Calculated properties

| compound | system | method | remark | result |
|---|---|---|---|---|
| clean (0001) surface of ruthenium | reaction Ru(EtCp)2 → C14H17Ru* + H* (by C-H scission; Ru(EtCp)2 = bis(ethylcyclopentadienyl)ruthenium) at a full inhibitor layer of acetone (bound by acetone → C3H5O* + ½ H2; 4.4 per nm²), less one molecule per cell,, in-plane cell area 1.57 nm² | r2SCAN+rVV10 | an unconfirmed saddle; the inhibitors move aside, over an unknown barrier | QTAIM charge of the reacting Ru atom at the transition state 0.10 e; QTAIM charge of the reacting C atom at the transition state -0.26 e; QTAIM charge of the reacting H atom at the transition state -0.01 e |
| adsorbate-free amorphous HfO2 | reaction [C2H6N]* + Ru(tmm)(CO)3 → [C2H6N]Ru(tmm)(CO)2* + CO (Ru(tmm)(CO)3 = tricarbonyl(trimethylenemethane)ruthenium) at a full inhibitor layer of (dimethylamino)trimethylsilane (bound by SiMe3(NMe2) → SiC3H9* + C2H6N*; 0.8 per nm²), in-plane cell area 1.19 nm² | optB88-vdW//r2SCAN+rVV10 | not checked against measurements; one patch of a glass that a learned potential made | reaction energy before product desorption, relative to the separated reactants 0.31 eV; reaction energy from the separated reactants to the separated products 0.78 eV |
| amorphous Al2O3 with 7.2 OH per nm² | reaction O-H* + InMe3 → O-InMe2* + CH4 (InMe3 = trimethylindium) at a full inhibitor layer of (dimethylamino)trimethylsilane (bound by SiMe3(NMe2) + H* → SiC3H9* + C2H7N; 2.7 per nm²), 1.11 nm² cell, gas at 10 Pa | transition-state theory on rev-vdW-DF2//r2SCAN+rVV10 | not checked against measurements; from a constrained structure, not a true saddle; one patch of a glass that a learned potential made; the separated products may be too high; the slab has a lower form; with estimated vibrations | common logarithm of the net per-site reaction rate in s⁻¹ at 150 °C, competition from other reactions ignored -8.3; common logarithm of the net per-site reaction rate in s⁻¹ at 250 °C, competition from other reactions ignored -6.9; common logarithm of the net per-site reaction rate in s⁻¹ at 350 °C, competition from other reactions ignored -5.9 |
| clean (111) surface of platinum | reaction Hf(OiPr)4 → Hf(OiPr)3* + OiPr* (Hf(OiPr)4 = tetraisopropoxohafnium), in-plane cell area 1.67 nm² | r2SCAN+rVV10 | this method missed its lab check on barriers; its electronic state is in doubt; the saddle may be that of another motion | transition-state energy relative to the adsorbed state 0.84 eV |
| bare W-terminated WC(0001) | (cyclopentadienyl)tris(dimethylamido)hafnium adsorbed, in-plane cell area 0.88 nm² | transition-state theory on optB88-vdW//r2SCAN+rVV10 | not checked against measurements | activation energy of non-dissociative desorption at 250 °C (Arrhenius) 3.14 eV; decadic logarithm of the molecular desorption rate constant in s⁻¹ at 150 °C -13.1; decadic logarithm of the molecular desorption rate constant in s⁻¹ at 250 °C -6.0; decadic logarithm of the molecular desorption rate constant in s⁻¹ at 350 °C -1.1; decadic logarithm of the molecular desorption rate constant in s⁻¹ at 450 °C 2.4 |
| TiN(100) (clean surface) | reaction CCTBA → Co2(CO)6* + C6H10* (CCTBA = dicobalt hexacarbonyl tert-butylacetylene) at a full inhibitor layer of butanethiol (bound by BuSH → C4H9S* + ½ H2; 5.6 per nm²), 10 Pa gas pressure, 1.78 nm² cell | transition-state theory on rev-vdW-DF2//r2SCAN+rVV10 | not checked against measurements; a structure isn't fully relaxed; a surface atom is drawn up, over an unknown barrier; from a constrained structure, not a true saddle; its electronic state is in doubt; the final products' energy is unknown; the reference layer relaxed to a lower form; with estimated vibrations | common logarithm of the net per-site reaction rate in s⁻¹ at 150 °C, competition from other reactions ignored -80.0; common logarithm of the net per-site reaction rate in s⁻¹ at 250 °C, competition from other reactions ignored -65.2; common logarithm of the net per-site reaction rate in s⁻¹ at 350 °C, competition from other reactions ignored -55.0 |
| amorphous SiO2 surface bearing 4.1 OH groups per nm² | reaction O-[C10H23Si]* + HfCp(NMe2)3 → O-Hf(C5H5)(NMe2)2* + [C10H23Si]NMe2 (HfCp(NMe2)3 = (cyclopentadienyl)tris(dimethylamido)hafnium) at a full inhibitor layer of (dimethylamino)dimethyl(octyl)silane (bound by SiMe2(nOct)(NMe2) + H* → SiC10H23* + C2H7N; 2.8 per nm²), 10 Pa gas pressure, 1.45 nm² cell | transition-state theory on rev-vdW-DF2//r2SCAN+rVV10 | not checked against measurements; a higher saddle may lie on the way; a spectator ligand has slipped on or left its metal; an unconfirmed saddle; one patch of a glass that a learned potential made; the separated products may be too high; the slab has a lower form; with estimated vibrations | common logarithm of the net per-site reaction rate in s⁻¹ at 150 °C, competition from other reactions ignored -41.4; common logarithm of the net per-site reaction rate in s⁻¹ at 250 °C, competition from other reactions ignored -34.4; common logarithm of the net per-site reaction rate in s⁻¹ at 350 °C, competition from other reactions ignored -29.7 |
| GaN(0001), with OH on three in four of the top Ga atoms and H2O on the rest | reaction Mo(CO)6 → Mo(CO)5* + CO, 1.05 nm² cell | ωB97M-V//r2SCAN+rVV10 | not checked against measurements; the polar slab has an unscreened field; the slab has a lower form | reaction energy before product desorption, relative to the separated reactants 0.20 eV; reaction energy from the separated reactants to the separated products 0.39 eV; reaction energy for desorption of the gaseous product 0.19 eV |
| hydroxylated monoclinic ZrO2(-111), with 4.5 bridging OH per nm², carrying the product of O-H* + Mo(NtBu)2(NMe2)2 → O-Mo(NtBu)2(NMe2)* + HNMe2 | H2 adsorbed, in-plane cell area 1.33 nm² | optB88-vdW//r2SCAN+rVV10 | not checked against measurements | ΔE_ads for the molecularly adsorbed state (negative = stable) -0.12 eV |
| TiN(111), with a full layer of O in the places of the next N, and H on one O in three versus amorphous Si3N4 with 4.3 NH2 and 4.3 NH per nm² | initial uptake of bis(acetylacetonato)dioxomolybdenum with no inhibitor, p_precursor = 10 Pa | transition-state theory on r2SCAN+rVV10 (no better than guessing on published processes) | this method missed its lab check on sticking probabilities; first steps on ideal surfaces, not a film's selectivity; one patch of a glass that a learned potential made; the limits are for a further step that takes 1 s or no time; the slab has a lower form; this approach missed its lab check on selectivity; uptake on Si3N4 may be too low; uptake on oxidised TiN may be too low | lower end of the estimated range of log10 of the oxidised TiN versus Si3N4 uptake-rate ratio at 150 °C -5.8; upper limit of log10 of the uptake rate on oxidized TiN over that on Si3N4 at 150 °C 1.2 |
| clean Pt(111) vs. amorphous SiO2 with 4.1 OH/nm² | initial uptake of (2,4-dimethylpentadienyl)(ethylcyclopentadienyl)ruthenium with no inhibitor, p_precursor = 10 Pa | transition-state theory on optB88-vdW//r2SCAN+rVV10 (no better than guessing on published processes) | r2SCAN+rVV10 missed its lab check on sticking probabilities; first steps on ideal surfaces, not a film's selectivity; one patch of a glass that a learned potential made; the limits are for a further step that takes 1 s or no time; the slab has a lower form; this approach missed its lab check on selectivity; uptake on Pt(111) may be too high; uptake on SiO2 is rough | lower limit of log10 of the uptake-rate ratio Pt(111)/SiO2 at 150 °C 0.0; log10(uptake rate on Pt(111) / uptake rate on SiO2) at 150 °C, upper limit 4.3 |
| bare Cu(111) | bis(ethylcyclopentadienyl)ruthenium adsorbed on a full inhibitor layer of isopropanol (bound by iPrOH → C3H7O* + ½ H2; 3.4 per nm²), 1.48 nm² cell | r2SCAN+rVV10 | not checked against measurements | ΔE_ads for the molecularly adsorbed state (negative = stable) -0.62 eV |
| wurtzite-structure (B4) CoO(0001) with 5.7 bridging OH per nm², standing in for the native oxide of cobalt | reaction C2H5O* → C2H4 + OH* at a full inhibitor layer of ethanol (bound by EtOH + OH* → C2H5O* + H2O; 5.7 per nm²), in-plane cell area 1.40 nm² | r2SCAN+rVV10 | the reference surface relaxed to a lower form | product-state length of the newly formed H–O bond 0.96 Å |
| clean (001) surface of C54-TiSi2 | reaction Mo(PhEt)2 → C16H19Mo* + H* (by C-H scission; Mo(PhEt)2 = bis(ethylbenzene)molybdenum), 10 Pa gas pressure, 1.57 nm² cell | transition-state theory on r2SCAN+rVV10 | this method missed its lab check on sticking probabilities; a higher saddle may lie on the way; crowded by its periodic images; the adsorbed molecule has a nearly broken bond; the slab has a lower form | Arrhenius activation energy of the surface reaction starting from the adsorbed state at 250 °C 0.38 eV; log10 A (s⁻¹), reaction from the adsorbed state, 250 °C 14.7; log10 of the rate constant from the adsorbed state in s⁻¹ at 250 °C 11.0 |
| β-Si3N4(0001) with 6.0 OH/nm² and 6.0 NH/nm² | reaction O-H* + Ru(C6H6)(chd) → O-Ru(C6H6)(chd·H)* (Ru(C6H6)(chd) = (benzene)(1,3-cyclohexadiene)ruthenium), in-plane cell area 1.50 nm² | r2SCAN+rVV10 | not checked against measurements; the slab has a lower form | reaction energy before product desorption, relative to the separated reactants -0.21 eV |
| clean (110) surface of molybdenum | reaction MoF6 → MoF5* + F* at a full inhibitor layer of butanal (bound by butanal → C4H7O* + ½ H2; 5.9 per nm²), in-plane cell area 1.54 nm² | r2SCAN+rVV10 | not checked against measurements; the inhibitors move aside, over an unknown barrier | reaction energy before product desorption, relative to the separated reactants -1.88 eV |
| hexagonal La2O3(0001) surface with a hydroxyl density of 10.0 OH/nm² | reaction [C4H9S]* + HfCl4 → Cl* + [C4H9S]HfCl3 at a full inhibitor layer of butanethiol (bound by BuSH + OH* → C4H9S* + H2O; 5.8 per nm²), less one molecule per cell,, 10 Pa gas pressure, 1.20 nm² cell | transition-state theory on ωB97M-V//r2SCAN+rVV10 | not checked against measurements; from a constrained structure, not a true saddle; other bonds change too; the slab has a lower form; the surface has many forms, and lower ones may exist; the true top may be higher; with estimated vibrations | common logarithm of the net per-site reaction rate in s⁻¹ at 150 °C, competition from other reactions ignored -5.0; common logarithm of the net per-site reaction rate in s⁻¹ at 250 °C, competition from other reactions ignored -4.6; common logarithm of the net per-site reaction rate in s⁻¹ at 350 °C, competition from other reactions ignored -4.2 |
| Si(100)-(2×1), with one NH2 and one H on each dimer, and every NH2 on the same side of the row | reaction Si-H* + MoOCl4 → Si-Cl* + MoHOCl3, 1.18 nm² cell | optB88-vdW//r2SCAN+rVV10 | not checked against measurements | reaction energy before product desorption, relative to the separated reactants -1.03 eV; reaction energy from the separated reactants to the separated products -0.33 eV; reaction energy for desorption of the gaseous product 0.70 eV |
| hydroxylated rutile-type SnO2(110) with 4.7 μ1-OH and 4.7 μ2-OH per nm² | reaction O-H* + MoCl5 → O-MoCl4* + HCl, in-plane cell area 1.29 nm² | r2SCAN+rVV10 | other bonds change too; sensitive to the slab's thickness | product-state length of the newly formed Mo–O bond 1.72 Å |
| disordered RuO2 layer on Ru(0001), with 3.8 OH per nm² (a model of ruthenium's native oxide) | inhibitor layer of 3-hexyne (bound by hexyne → C6H10*), 1.57 nm² cell | r2SCAN+rVV10 | this method missed its lab check on layers' densities and losses; one more molecule would fit; one patch of a glass that a learned potential made | incremental reaction energy per molecule from 0 to 0.6 molecules per nm² -3.35 eV |
| clean (110) surface of tungsten | reaction ZrCp(NMe2)3 → Zr(C5H5)(NMe2)2* + NMe2* (ZrCp(NMe2)3 = (cyclopentadienyl)tris(dimethylamido)zirconium) at a full inhibitor layer of butanethiol (bound by BuSH → C4H9S* + ½ H2; 6.1 per nm²), less one molecule per cell,, 10 Pa gas pressure, 1.48 nm² cell | transition-state theory on optB88-vdW//r2SCAN+rVV10 | not checked against measurements; a surface atom is drawn up, over an unknown barrier; from a constrained structure, not a true saddle; the reference layer relaxed to a lower form; with estimated vibrations | log10 of the rate constant from the adsorbed state in s⁻¹ at 250 °C -53.2 |
| amorphous MoO3 with 4.1 OH per nm² (a model of molybdenum's native oxide), carrying the product of Ru(PhEt)(Et-chd) → Ru(PhEt)* + Et-chd | reaction Ru(PhEt)* + H2 → RuH(PhEt·H)*, 10 Pa gas pressure, 1.46 nm² cell | transition-state theory on optB88-vdW//r2SCAN+rVV10 | not checked against measurements; a lower path may exist; a structure isn't fully relaxed; an approximate top, which may be no true saddle; includes a rearrangement of the surface; its electronic state is in doubt; one patch of a glass that a learned potential made; the precursor's own reaction is doubtful; the product can fall back, so it assumes a further step that takes 1 s; with estimated vibrations | common logarithm of the net per-site reaction rate in s⁻¹ at 150 °C, competition from other reactions ignored -12.0; common logarithm of the net per-site reaction rate in s⁻¹ at 250 °C, competition from other reactions ignored -11.7; common logarithm of the net per-site reaction rate in s⁻¹ at 350 °C, competition from other reactions ignored -11.5; common logarithm of the net per-site reaction rate in s⁻¹ at 450 °C, competition from other reactions ignored -11.4 |
| amorphous InGaZnO4 surface bearing 6.9 OH groups per nm² | reaction Ru(dmbd)(CO)3 → Ru(dmbd)(CO)2* + CO (Ru(dmbd)(CO)3 = tricarbonyl(2,3-dimethylbutadiene)ruthenium), in-plane cell area 1.16 nm² | optB88-vdW//r2SCAN+rVV10 | not checked against measurements; one patch of a glass that a learned potential made; the slab has a lower form | reaction energy before product desorption, relative to the separated reactants -0.07 eV; reaction energy from the separated reactants to the separated products 0.30 eV; reaction energy for desorption of the gaseous product 0.36 eV |
| amorphous Si2N2O with 1.7 NH2, 3.4 OH and 3.4 NH per nm² | reaction N-H* + Ru(PhEt)(Et-chd) → N-Ru(Et-chd)(PhEt·H)* (Ru(PhEt)(Et-chd) = (1-ethyl-1,4-cyclohexadiene)(ethylbenzene)ruthenium), 1.18 nm² cell | HSE06-D3(BJ)//r2SCAN+rVV10 | not checked against measurements; its edge-sharing tetrahedra may be unusually reactive; one patch of a glass that a learned potential made; the slab has a lower form | reaction energy before product desorption, relative to the separated reactants 0.25 eV |
| bare CoSi2(111), ending in a Si-Co-Si trilayer | MoO2Cl2 adsorbed on a full inhibitor layer of (dimethylamino)trimethylsilane (bound by SiMe3(NMe2) → SiC5H14N* + H*; 2.7 per nm²), less one molecule per cell,, 1.10 nm² cell, gas at 10 Pa | transition-state theory on optB88-vdW//r2SCAN+rVV10 | not checked against measurements; with estimated vibrations | base-10 logarithm of the equilibrium fractional coverage of the intact adsorbate at 400 °C, without reactions 0.0 |
| bare cubic TaN(100), distorted | reaction HfCpCl3 → C5H4Cl3Hf* + H* (by C-H scission, with the H going to the surface's N; HfCpCl3 = trichloro(cyclopentadienyl)hafnium), in-plane cell area 1.54 nm² | r2SCAN+rVV10 | a structure isn't fully relaxed; the ideal slab's distortion is peculiar to this cell | dTS(H–N) of the bond formed in the reaction 1.27 Å; dTS(C–H) of the bond cleaved in the reaction 1.48 Å; minimum possible magnitude of the transition state's imaginary frequency 1313 cm^-1 |
| Si0.5Ge0.5(100), with OH on each dimer's Si and H on its Ge, on alternate sides of the row | reaction O-[C3H9Si]* + Hf(NMe2)4 → O-Hf(NMe2)3* + [C3H9Si]NMe2 (Hf(NMe2)4 = tetrakis(dimethylamido)hafnium) at a full inhibitor layer of (dimethylamino)trimethylsilane (bound by SiMe3(NMe2) + H* → SiC3H9* + C2H7N; 3.3 per nm²), less one molecule per cell,, 1.22 nm² cell | r2SCAN+rVV10 | not checked against measurements; one random arrangement of the alloy | reaction energy before product desorption, relative to the separated reactants 0.40 eV; reaction energy from the separated reactants to the separated products -0.28 eV |
| amorphous Ta2O5 (4.7 OH/nm²) after O-H* + RuCp2 → O-Ru(C5H5)* + CpH | reaction Ru(C5H5)* + H2 → RuH(C5H5)* + H* (with that H on an atom that held the fragment), 10 Pa gas pressure, 1.27 nm² cell | transition-state theory on ωB97M-V//r2SCAN+rVV10 | not checked against measurements; a bond of the adsorbed molecule is much longer than in the gas; one patch of a glass that a learned potential made; the adsorbed and transition states count from slightly different forms of the surface; the product can fall back, so it assumes a further step that takes 1 s; the slab has a lower form | common logarithm of the net per-site reaction rate in s⁻¹ at 150 °C, competition from other reactions ignored -11.9; common logarithm of the net per-site reaction rate in s⁻¹ at 250 °C, competition from other reactions ignored -11.6; common logarithm of the net per-site reaction rate in s⁻¹ at 350 °C, competition from other reactions ignored -11.4; common logarithm of the net per-site reaction rate in s⁻¹ at 450 °C, competition from other reactions ignored -11.3 |